Calculated properties

compound	symmetry	case	functional	remark	log10 of the solubility in I atoms per host atom (100 °C)	log10 of the solubility in I atoms per host atom (400 °C)	log10 of the solubility in I atoms per host atom (800 °C)
aluminum	No. 225	I at a vacancy trap site, vacancies in thermal equilibrium, HI and H$_2$ partial pressures of 1 bar each, neglecting compound formation	r2SCAN	not checked against measurements	-50.9	-30.4	-20.8
rhodium silicide	No. 62	I interstitial, I kicks out one Si and occupies its site, HI and H$_2$ partial pressures of 1 bar each, neglecting compound formation	r2SCAN+rVV10 on rescaled r2SCAN geometries	not checked against measurements; the lowest interstitial has a host atom off its site, which may take a high barrier to reach; the small cell strains the interstitial, raising its energy	-85.5	-49.8	-33.1